DFT results

interstitial carbon impurity at the 31° asymmetrical (-5 -3 4)/(-3 2 1) boundary in CuAl2 (θ phase), site no. 13 of 95 in order of increasing energy from a machine-learning potential, 0.91 solutes per nm²
functional: PBEsol
remark: not checked against measurements
segregation energy from its most stable site in bulk CuAl2 (negative if bound): -0.08 eV

α-cristobalite SiO2(101) with 4.9 single silanols per nm², N atom (in a molecule with no bond to the surface; bonded to 2 H and N; accepting an H bond from O; one of 2 alike) of intact adsorbed N2H4, coverage 0.61 per nm²
functional: r²SCAN on r²SCAN+rVV10 geometries
Bader charge of N (ground state): -0.79 e
Bader charge of N (with the core hole, counting its charge): -0.91 e
adsorbate's gain of Bader electrons with the core hole (which overstates the charge transfer): 0.13

amorphous 4:2:3 indium-gallium-zinc oxide, Ga atom (bonded to 4 O at 1.80 to 1.94 Å), defect-free, melt-quenched sample 3
functional: r2SCAN
remark: such values missed their lab check; a learned potential made the glass
quadrupole coupling C_Q of ⁷¹Ga: -22.9 MHz
field-gradient asymmetry η: 0.86

gas-phase dissociation AlH3(NEtMe2) → AlH2(NEtMe2) + H
functional: CCSD(T)//ωB97X-D3(BJ)
remark: not checked against measurements
bond dissociation energy at 0 K: 3.75 eV

amorphous In-Ga-Zn oxide (In:Ga:Zn = 10:1:1), O atom (bonded to 4 In; 3.78 Å from the defect) at an O vacancy (charge +2; the missing O was bonded to 4 In; nearest metals In at 2.1 Å, In at 2.3 Å, In at 2.7 Å, In at 2.9 Å and In at 3.2 Å)
functional: LAK on r²SCAN geometries
remark: such values missed their lab check; a learned potential made the glass
quadrupole coupling C_Q of ¹⁷O: -2.44 MHz

*CH3NCH2O + *O → *CH3NCHO + *OH on Cu(111)
functional: harmonic transition-state theory on RPBE//rev-vdW-DF2
log10 of the forward rate constant in s⁻¹ (200 °C, per site at unit coverages): 7.3
log10 of the forward rate constant in s⁻¹ (300 °C, per site at unit coverages): 8.4
log10 of the forward rate constant in s⁻¹ (400 °C, per site at unit coverages): 9.2
log10 of the backward rate constant in s⁻¹ (300 °C, per site at unit coverages): -6.8

dissociative electron attachment to gas-phase RuCl3Br yielding Br⁻ and RuCl3
functional: r²SCAN-D4//ωB97X-D3(BJ)
remark: not checked against measurements; a ground state's spin is unsure
thermochemical threshold energy at 0 K: -1.17 eV

2H-tungsten diselenide, vacancy–oxygen defect pair (V_W–O_Se), 2H phase, experimental lattice parameters, 0 charge state, Cs symmetry
functional: RPBE
remark: the ground state's spin is unsure
mean distance from O to 2 W neighbours (for the defect's O): 1.972 Å

electron-impact ion-pair formation from gas-phase GeO(OH)2 giving Ge(OH)2⁺ and O⁻
functional: PBE0-D3(BJ)//ωB97X-D3(BJ)
remark: not checked against measurements
thermochemical threshold energy at 0 K: 11.60 eV

amorphous In-Ga-Zn oxide (In:Ga:Zn = 1:3:6), O atom (bonded to 2 Ga and 1 Zn; 2.54 Å from the defect) at interstitial H (charge -1; as a hydroxyl; nearest metals Zn at 2.3 Å, Zn at 2.4 Å, Ga at 2.4 Å, Zn at 2.7 Å and Zn at 2.9 Å)
functional: r2SCAN
remark: not checked against measurements; a learned potential made the glass; metals trap two of the electrons, and in HSE06 such forms are almost never as stable as charge +1; without the cell's charged background, about 0.2 eV higher per unit of positive charge; with the core hole its sign may differ
initial-state O 1s binding-energy shift (relative to its element's mean in the defect-free film): 0.40 eV
initial-state O 1s binding-energy shift (relative to the same atom without the defect): 0.02 eV

homonuclear pair of neutral barium atoms in isolation, lowest electronic state found, classical scattering by the repulsive part of the potential, Ba striking Ba at rest, by laboratory energy
functional: scalar-relativistic r²SCAN
remark: not checked against measurements
nuclear stopping cross section (at 200 eV): 696 eV Å²
nuclear stopping cross section (at 600 eV): 1250 eV Å²
nuclear stopping cross section (at 2000 eV): 2200 eV Å²
nuclear stopping cross section (at 6000 eV): 3460 eV Å²

gaseous PF2Br, name: bromodifluorophosphine
functional: B2GP-PLYP-D3(BJ)//ωB97X-D3(BJ)
remark: not checked against measurements
adiabatic ionization energy: 10.31 eV
adiabatic electron affinity: 0.93 eV
anion vertical detachment energy: 3.52 eV

2-dimethylaminoethanol adsorbed on hydroxylated α-Al2O3(0001), with 15.3 bridging OH per nm², coverage 0.73 per nm², intact
functional: RPBE-D3//r²SCAN+rVV10
remark: not checked against measurements
adsorption energy (negative if bound): -1.01 eV

clean Mo(110), reaction Hf(NMe2)4 → C8H23HfN4* + H* (by C-H scission; Hf(NMe2)4 = tetrakis(dimethylamido)hafnium) at a full inhibitor layer of bis(dimethylamino)dimethylsilane (bound by SiMe2(NMe2)2 → SiC6H17N2* + ½ H2; 2.0 per nm²), less one molecule per cell,, 1.54 nm² supercell, gas pressure 10 Pa
functional: transition-state theory on rev-vdW-DF2//r²SCAN+rVV10
remark: not checked against measurements; an unconfirmed saddle; assumes that the H is carried off; the inhibitors move aside, over an unknown barrier; with estimated vibrations
log10 of the net rate per site in s⁻¹, ignoring competing reactions (150 °C): 0.7
log10 of the net rate per site in s⁻¹, ignoring competing reactions (250 °C): -0.6
log10 of the net rate per site in s⁻¹, ignoring competing reactions (350 °C): -1.5

monoclinic gallium oxide, nitrogen substitutional on oxygen (N_O), O site (CN = 3, 2 tetrahedral Ga neighbors), Q = +1, N off-site after relaxation, w/o free-carrier scattering, defect conc. 1E20/cm3, cell lengths b < c < a
functional: HSE06 (partly with r²SCAN force constants) + T-matrix and Boltzmann transport
remark: the same calculation in r2SCAN missed its lab check on dopants that give free carriers; the defect's scattering is probably a little low
lattice thermal conductivity at 300 K (along a): 11.4 W/(m K)
lattice thermal conductivity at 300 K (along b): 17.7 W/(m K)
lattice thermal conductivity at 300 K (perpendicular to a and b): 15.2 W/(m K)

the Σ87 (11 -7 2)[11-2] symmetric tilt grain boundary in bcc W
functional: RPBE
remark: the same calculation in r2SCAN missed its lab check
grain boundary energy: 2.579 J/m²